We ran r2SCAN+rVV10 on Bi₂Sn₂Te₅ (P3̄m1, No. 164) (for T = 300 K) and found that its cubic forces at classical thermal displacements percent of harmonic is 23, its four phonon percent of heat carrying phonons scattering is 12 and its tunnelling percent of conductivity is 20. We ran r2SCAN+U on AlVMoO₆ (P4₂nm, No. 102) (for T = 300 K) and found that its cubic forces at classical thermal displacements percent of harmonic is 13, its four phonon percent of heat carrying phonons scattering is 10 and its tunnelling percent of conductivity is 12. When SnV3O8 (P1) (at 300 K) is calculated with r2SCAN+U, the cubic forces at classical thermal displacements percent of harmonic is 15, the four phonon percent of heat carrying phonons scattering is 2 and the tunnelling percent of conductivity is 4. We ran DFT (r2SCAN) on Ca2GeO4 (Pnma) (at 600 K) and found that its cubic forces at classical thermal displacements percent of harmonic is 23, its four phonon percent of heat carrying phonons scattering is 7 and its tunnelling percent of conductivity is 15. When ZnSc₂S₄ (Fd3̄m, No. 227) (for T = 600 K) is calculated with DFT (r2SCAN), the cubic forces at classical thermal displacements percent of harmonic is 26, the four phonon percent of heat carrying phonons scattering is 11 and the tunnelling percent of conductivity is 9. When Sr₂Al₂GeO₇ (P2₁, No. 4) (for T = 600 K) is calculated with DFT (r2SCAN), the cubic forces at classical thermal displacements percent of harmonic is 22, the four phonon percent of heat carrying phonons scattering is 17 and the tunnelling percent of conductivity is 31. When ThTe₃ (P2₁/m, No. 11) (for T = 300 K) is calculated with r2SCAN+rVV10, the cubic forces at classical thermal displacements percent of harmonic is 20, the four phonon percent of heat carrying phonons scattering is 17 and the tunnelling percent of conductivity is 2. We ran DFT (r2SCAN) on BiMgIrO6 (P-31c) (at 600 K) and found that its cubic forces at classical thermal displacements percent of harmonic is 20, its four phonon percent of heat carrying phonons scattering is 13 and its tunnelling percent of conductivity is 15. We ran DFT (r2SCAN) on Mg₂GaSbO₆ (R3, No. 146) (for T = 300 K) and found that its cubic forces at classical thermal displacements percent of harmonic is 14, its four phonon percent of heat carrying phonons scattering is 4 and its tunnelling percent of conductivity is 2. When NiAlCrO₄ (P4₁, No. 76) (for T = 300 K) is calculated with r2SCAN+U, the cubic forces at classical thermal displacements percent of harmonic is 14, the four phonon percent of heat carrying phonons scattering is 3 and the tunnelling percent of conductivity is 6. When MnB₄O₇ (Cmcm, No. 63) (for T = 600 K) is calculated with r2SCAN+U, the cubic forces at classical thermal displacements percent of harmonic is 14, the four phonon percent of heat carrying phonons scattering is 6 and the tunnelling percent of conductivity is 11. When NaSmGeO₄ (Pnma, No. 62) (for T = 600 K) is calculated with DFT (r2SCAN), the cubic forces at classical thermal displacements percent of harmonic is 22, the four phonon percent of heat carrying phonons scattering is 11 and the tunnelling percent of conductivity is 22. We ran r2SCAN+U on Y₂CoTiO₆ (P2₁/c, No. 14) (for T = 300 K) and found that its cubic forces at classical thermal displacements percent of harmonic is 14, its four phonon percent of heat carrying phonons scattering is 8 and its tunnelling percent of conductivity is 12. When Na₂CoS₂ (Ibam, No. 72) (for T = 300 K) is calculated with DFT (r2SCAN), the cubic forces at classical thermal displacements percent of harmonic is 26, the four phonon percent of heat carrying phonons scattering is 16 and the tunnelling percent of conductivity is 13. When Ba₃ZnB₅O₁₀(PO₄) (Pmn2₁, No. 31) (for T = 600 K) is calculated with DFT (r2SCAN), the cubic forces at classical thermal displacements percent of harmonic is 18, the four phonon percent of heat carrying phonons scattering is 15 and the tunnelling percent of conductivity is 51. When Y₃BiS₆ (R3̄, No. 148) (for T = 600 K) is calculated with r2SCAN+rVV10, the cubic forces at classical thermal displacements percent of harmonic is 26, the four phonon percent of heat carrying phonons scattering is 10 and the tunnelling percent of conductivity is 21.